formula; symmetry; case; method; remark; result
WMo3Cu2Al10 intermetallic; Cmmm; neutral W_Mo defect (next to 12 Al), 32-atom cell, from the pure elements; rev-vdW-DF2; doubtful: it includes the strain energy of another functional's geometry; E_form 0.63 eV
YGaF6 (yttrium gallium fluoride); Fm-3m; -; PBEsol; doubtful; mh* (harmonic average over directions) 3.796 m₀
Rh5Zn intermetallic; -; (101) surface slab, about 10 Å thick ({331} on the underlying cubic axes); PBEsol; -; N(E) within ~0.2 eV of EF 1.354 states/eV per atom
Mn2CrGeS6; R3; -; HSE06; -; "N(E) within ~0.4 eV of EF 0.278 states/eV per atom; degree of spin polarisation around EF 26.67 %; largest single-site spin moment (m_max) 4.156 Bohr magnetons"
ScSbSe2Te; Cm; -; PET-OMat-S+D3(BJ) (machine-learned potential); -; mean atomic volume 26.7 Å³/atom
Ag2TlAlS4; I-4; In substituting for Al, 1 in 4; HSE06; doubtful: it includes the strain energy of another functional's geometry; substitutional energy 1.43 eV
PdGe3P2; P1; -; r2SCAN+D3(BJ)-ATM; -; mean atomic volume 18.5 Å³/atom
BiVO4; Pbcn; (010) surface, 17.8 Å film; LDA; -; valence band maximum below the vacuum level 7.75 eV
ZrP2O6F2; P-3m1; nanosheet, 2 layers; OFR2; -; conduction band minimum below the vacuum level 3.43 eV
Mg5P8; C2/m; Ca substituting for Mg (site 3 of 3), 1 in 10; optB88-vdW; doubtful: it includes the strain energy of another functional's geometry; substitutional energy -1.19 eV
YSeF; P4/nmm; (101)-oriented surface, 10.1 Å film; HSEsol; -; conduction band minimum below the vacuum level 2.33 eV
Sc8CdGa23 intermetallic; P4/mmm; -; r2SCAN; -; N(E) within ~0.4 eV of EF 0.318 states/eV per atom